ZnSr2P2 (space group Cmc2_1, #36), start: r²SCAN / GW (G₀W₀@r2SCAN) / computed band gap Eg 1.77 eV
AlAsO3 (space group Pnma) / DFT-r2SCAN / modulus of rigidity 109 GPa / elastic modulus 269 GPa
WBiO4 (space group Cmcm, #63) / DFT-r2SCAN / bulk modulus K 143 GPa
(103) Fe2Ba2OS2F2 surface (space group I4/mmm, #139) / DFT-r2SCAN / surface formation energy 0.59 J m-2
AlZn5La2 (space group Cmcm, #63), compare: elements / BEEF-vdW / formation energy calculated with the BEEF-vdW functional -0.376 eV per atom / BEEF-vdW ensemble standard deviation of the formation energy 0.048 eV per atom
CsY2CuS4 (space group Cmcm) / a fit to the RPA's screening (on r2SCAN's bands) / inverse screening length 1.27 Å⁻¹
LiKSe (space group P4/nmm, #129), nonmagnetic calculation / DFT-r2SCAN / modulus of rigidity 16.4 GPa / elastic modulus 40.8 GPa
(100) Al5Cu4Ni surface (space group C2/m, #12), nonmagnetic calculation / DFT-r2SCAN / surface formation energy 1.75 J m-2